Crystal	Symmetry	Method	Remark	Magnetic moment per atom [μB per atom]
hexagonal TbLuCl6	#174	vdW-DF-cx	4f moments left out	0.00